crystal	theory	remark	E_f (vs. CH₄(g), H₂(g)) [eV]
ring fragment cyclo[C(C(CH)(CH₃))CHCHC(CH₂)CHCH] adsorbed on the Ru(0001) facet	optB88-vdW//rev-vdW-DF2	the same calculation in rev-vdW-DF2 missed its lab check	7.11